Computed values

We ran r2SCAN on ordered Ge0.1Si0.9 (Cm, monoclinic) (at 3 GPa) and found that its calculated smallest direct gap is 1.096 eV.

When ordered Ge0.25Si0.75C (Cm, monoclinic) is calculated with HSEsol, the calculated smallest direct gap is 3.699 eV.